| Compound | Symmetry | Case | Functional | Result |
|---|---|---|---|---|
| HCdOCl | P6$_3$mc, #186 | (11$\bar{2}$0) slab, 7.3-Å-thick slab | HSE06@PBE | electron affinity (EA) 3.79 eV |
| ordered Sn$_{0.25}$Ge$_{0.75}$ | Cc, #9 | - | r²SCAN | mean nearest-neighbour (NN) distance of tin for a coordination number of 4 2.685 Å; mean nearest-neighbour (NN) distance of germanium for a coordination number of 4 2.557 Å |